We ran rVV10 on neutral antisite manganese on the vanadium sublattice in Mn3Cr2V (P4/mmm) (24-atom host supercell, chemical potentials taken from the elemental phases) (remark: doubtful: it includes the strain energy of another functional's geometry) and found that its defect formation energy is 0.62 eV.